[r2SCAN+D3(BJ)] Zr2IClBr4 in Cm, Cm ordered phase, 67% dissimilar pairs (remark: doubtful): hole effective mass (harmonic mean over directions) = 0.262 mₑ
[PBEsol] Sr4SeTe3 in Cmmm, on the lattice of Ca4SeTe3: Voigt–Reuss–Hill shear modulus = 30.58 GPa, Hill Young's modulus EH = 79.80 GPa, Poisson's ratio (Voigt–Reuss–Hill average) = 0.305, vL (polycrystal) = 4.383 km s⁻¹, speed of sound (shear waves, polycrystal) = 2.323 km s⁻¹
[HSE06] K2Au2TiSe4 in C222: volume = 28 Å^3/atom
[mBEEF] barium iron tantalate in P4/mmm (remark: not the ground state): formation energy from the elements = -2.8 eV per atom